Calculated properties

r²SCAN+rVV10, harmonic gives ordered OsTe₀.₇₅Se₁.₂₅ (Pm) a lowest phonon frequency at cell-doubling wave vectors from r2SCAN (negative values denote imaginary modes) of 49 cm^-1, a highest optical phonon frequency at the Gamma point calculated with r2SCAN without LO/TO splitting of 278 cm^-1, a frequency of the lowest-lying optic mode at the Brillouin-zone centre (r²SCAN, imaginary taken as negative) of 81 cm^-1, an average phonon frequency ⟨ω⟩ calculated with r2SCAN of 181 cm^-1, a r2SCAN zero-point vibrational energy of 33.7 meV atom⁻¹ and an ω_upper/ω_lower of the lowest phonon gap (r2SCAN, 1 if none) of 1.

r²SCAN+rVV10, harmonic gives ScHf₃Zr₂CuTe₂ (Pnma) a lowest phonon frequency at cell-doubling wave vectors from r2SCAN (negative values denote imaginary modes) of 29 cm^-1, a highest optical phonon frequency at the Gamma point calculated with r2SCAN without LO/TO splitting of 241 cm^-1, a frequency of the lowest-lying optic mode at the Brillouin-zone centre (r²SCAN, imaginary taken as negative) of 47 cm^-1, an average phonon frequency ⟨ω⟩ calculated with r2SCAN of 137 cm^-1, a r2SCAN zero-point vibrational energy of 25.4 meV atom⁻¹ and an ω_upper/ω_lower of the lowest phonon gap (r2SCAN, 1 if none) of 1.09.

r²SCAN+rVV10, harmonic gives In₄Ta₄MoSe₁₀ (R3m) a lowest phonon frequency at cell-doubling wave vectors from r2SCAN (negative values denote imaginary modes) of -63 cm^-1, a highest optical phonon frequency at the Gamma point calculated with r2SCAN without LO/TO splitting of 337 cm^-1, a frequency of the lowest-lying optic mode at the Brillouin-zone centre (r²SCAN, imaginary taken as negative) of 4 cm^-1, a highest lattice vibrational frequency from the r2SCAN meta-GGA of 337 cm^-1 and a r2SCAN+vdW most imaginary phonon frequency (negative, or 0 if there are no imaginary modes) of -63 cm^-1.